DFT results

Crystal  Symmetry  Case  Method  Remark  Surface energy [J/m2]
CaAs₂O₆  P6₃/mcm  (101̄2) surface plane  r2SCAN  -  0.87
Zr₅C₃S₂  R3̄m  (011̄5) surface plane  r2SCAN  -  2.01
Sc2Hf3Pt3Cu2Sn5  C2  (42-3) surface  r2SCAN  may be polar  1.79
MgPt₂Al₂  I4/mmm  (114) surface plane  PBEsol  -  1.31
BaGdO₂F  Imma  (130) surface plane  r2SCAN  -  0.87
Al₂Te₃  Cc  (130) surface plane  r2SCAN+rVV10  -  0.54
Tl₂CS₃  C2/c  (312̄) surface plane  r2SCAN+rVV10  -  0.30
K₃Er₂RhS₆  C2/m  (131) surface plane  r2SCAN  -  0.44
Pb₁₆HgZr₁₅O₄₈  P1  (211) surface plane  r2SCAN  -  1.02
La₃Mg₃Ni₂Ga  P6̄2m  (303̄1) surface plane, spin-restricted  PBEsol  -  1.04
GdGa₁₈B₅N₂₄  P1  (132) surface plane  r2SCAN  may be polar  1.56
Ga₃P₆N₁₃  R3m  (112̄3) surface plane  r2SCAN  may be polar  2.03
Rb₃CrSe₄  Pnma  (210) surface plane  r2SCAN+rVV10  -  0.32
LiInHfS4  P4122  (210) surface  r2SCAN+rVV10  -  0.69
chalcopyrite LiGaTe₂  I4̄2d  (102) surface plane  r2SCAN  -  0.36
KPa2ZrP4  R-3m  (0001) surface  r2SCAN  -  0.58